Simulation summary

Compound; Case; Method; Remark; Result
CH3N(CH3)CH2CNCH3* on Si-terminated CoSi2(111); -; optB88-vdW//rev-vdW-DF2; the same calculation in rev-vdW-DF2 missed its lab check; formation energy E_f with respect to gaseous CH4, NH3 and H2 4.00 eV
N_S + N_S (top–bottom nearest neighbors) in MoS2 (2H, free-standing monolayer); -; dielectric-dependent range-separated hybrid r²SCAN; -; "thermodynamically stable charge state with the Fermi level at mid-gap 0.00 e; upper end of the range of stable charges 0.00 e; lowest thermodynamically stable charge state -2 e"
amorphous HfO2 with 6.7 OH/nm²; "reaction [C4H10O3Si]H* + HfCp(NMe2)3 → [C4H10O3Si]Hf(C5H5)(NMe2)2* + HNMe2 (HfCp(NMe2)3 = (cyclopentadienyl)tris(dimethylamido)hafnium) at a full inhibitor layer of butyltrihydroxysilane (bound by Si(nBu)(OH)3 + OH* → SiC4H11O3* + H2O; 4.2 per nm²), less one molecule per cell,, in-plane cell area 1.19 nm²"; ωB97M-V//r²SCAN+rVV10; "not checked against measurements; an unconfirmed saddle; one patch of a glass that a learned potential made; the reference layer relaxed to a lower form"; "TS energy relative to separated reactants -0.80 eV; ΔE‡ (from the adsorbed state) 0.28 eV"
Si at a Ni site of the [001] Σ5 (210) symmetric tilt grain boundary in C1 (CaF2-type) NiSi2; substituting on the most compressed Ni site, one antisite atom per 1.30 nm²; r²SCAN; not checked against measurements; segregation energy relative to a substitutional site in bulk NiSi2 (negative = favorable segregation) -0.18 eV
unsupported (110) slab of rutile SnO2 (space group P42/mnm) containing 4 cation layers; ε∥ = -2% (biaxial), no surface passivation; one-shot HSE06 on r²SCAN+rVV10 orbitals and geometries; not checked against measurements; "γ_surf (mean of both faces, relative to the equally strained crystal) 1.2 J m-2; energy relative to the bulk rutile (P42/mnm) phase without strain 433.1 meV per cation; energy of the equally strained crystal that it was cut from relative to the bulk rutile (P42/mnm) phase without strain 45.6 meV per cation"
amorphous InGaZnO4; "O atom (neighbours Ga at 2.00 Å (which has 6 O), In at 2.17 Å (4 O), In at 2.21 Å (5 O), Ga at 2.23 Å (4 O); 2.57 Å from the defect) at an O vacancy holding one H (charge +1; as H on metal; the missing O was bonded to 2 In and 1 Ga; nearest metals Ga at 1.9 Å, In at 2.1 Å, In at 2.7 Å, In at 3.5 Å and In at 3.6 Å)"; r²SCAN; "such values missed their lab check; a learned potential made the glass"; "¹⁷O NMR quadrupolar coupling parameter C_Q 3.59 MHz; electric-field-gradient (EFG) asymmetry η 0.38"
lone Pt ad-atom on Co(0001); -; r²SCAN+rVV10; this method missed its lab check on metal adatoms; adatom adsorption energy E_ads (gas-phase atom as zero, negative if bound) -5.374 eV
phosphosilicate glass (PSG) with P:Si = 1:8 (Si32P4O74 model); one N2 molecule; r²SCAN on r²SCAN+rVV10 geometries; "not checked against measurements; the glass is a bond-switching model"; binding energy at the deepest site in the host (free gas as zero, negative if bound, median across 5 cells) -0.04 eV